{"compound": "Li4AsCl", "space_group": "R-3m, rhombohedral", "method": "PET-OMat-S (machine-learned potential)", "volume [Å³ per atom]": 19.6}
{"compound": "AlMoNi6", "space_group": "P-6m2, hexagonal", "system": "pressure: 2.5 GPa", "method": "PET-OMat-S (machine-learned potential)", "volume [Å³ per atom]": 11.4}
{"compound": "WS3", "space_group": "P4/mbm, tetragonal", "method": "PBE+D3(BJ)", "volume [Å³ per atom]": 34.1}
{"compound": "EuGaO3", "space_group": "C2/m, monoclinic", "system": "uniaxial strain ∥ [100]: +0.8%", "method": "PET-OMat-S (machine-learned potential)", "volume [Å³ per atom]": 14.4}